Calculated properties

Formula  Space group  Case  Theory  Remark  Result
orthorhombic InS  -  [100]–[001] shear strain: +4.5%  PBEsol  -  minimum optical phonon frequency ω_min at the Γ point (imaginary modes negative) 39.41 cm-1
GaAlS₃  #8  -  LDA  -  average electron effective mass 0.52 mₑ
Ba₂HgB₂O₆  #166  under 12 GPa pressure  PBE  -  relative volume change -11.99 %
Ga₂AlP₃  #44  -  LDA  -  volume 20.0 Å^3/atom
GeSi₅  #119  (110)-plane biaxial strain: -1%  PBEsol  -  ΔE vs. the undeformed cell 2.138 meV per atom; average in-plane stress (σxx + σyy)/2 (tensile > 0) -1.674 GPa
ordered In₀.₂₅Ga₀.₅Al₀.₂₅P  #115  +1.5% [001] uniaxial strain  PBE+D3(BJ)  -  calculated band-gap energy 1.39 eV
TiPtSi2  Pmmm  -  r2SCAN  -  volume 14.1 Å^3/atom
LaHg2  P6/mmm  -3% biaxial strain in the (0001) plane, other dimensions held  r2SCAN  doubtful: differences from other cells or methods may come from unequal k-meshes, smearings or other settings; without LO-TO splitting  maximum zone-center phonon frequency (no LO-TO splitting) 138 cm-1